formula	case	method	remark	vertical level above valence band (charge 0 to +1) [eV]	vertical level below conduction band (charge 0 to +1) [eV]	vertical level above valence band (charge 0 to -1) [eV]	vertical level below conduction band (charge 0 to -1) [eV]
a-TeO$_2$	H interstitial defect, averaged over sites	hybrid DFT (HSE06)	this method missed its lab check; a learned potential made the glass	1.01	2.92	3.38	0.53